Computed values

When HfCl4 adsorbed on a full inhibitor layer of pivalic acid (bound by tBuCOOH + OH* → C5H9O2* + H2O; 2.8 per nm²), less one molecule per cell, on amorphous SiO₂ surface with an OH density of 4.1 nm⁻² (surface cell area 1.45 nm²) is calculated with r2SCAN+rVV10 (remark: one patch of a glass that a learned potential made; the slab has a lower form), the shortest adsorbate–surface Cl–H distance (Cl of the adsorbate, H of the surface) is 2.31 Å, the minimum interatomic distance between Hf of the adsorbed molecule and O of the inhibitor layer is 2.15 Å, the height of the precursor's Hf relative to the undisturbed layer's topmost non-H atom is -1.6 Å and the Bader net charge of the adsorbate is -0.05 e.